Calculated properties

## low-density amorphous InGaZnO4 (5.24 g/cm³), O atom (neighbours Ga at 1.84 Å (which has 4 O), Ga at 1.97 Å (5 O), Zn at 2.03 Å (5 O), In at 2.64 Å (5 O); 2.25 Å from the defect) at an O vacancy (charge +2; the missing O was bonded to 1 In and 2 Ga; nearest metals Ga at 2.0 Å, In at 2.6 Å, Zn at 2.8 Å, Ga at 2.8 Å and Ga at 3.2 Å)
r²SCAN with a full core hole results
remark: such values missed their lab check; a learned potential made the glass; includes a lasting rearrangement of the glass
shift in the O K-edge absorption threshold with respect to the same atom without the defect: -0.18 eV
shift in the center of gravity of the O K-edge absorption relative to the same atom without the defect: -0.16 eV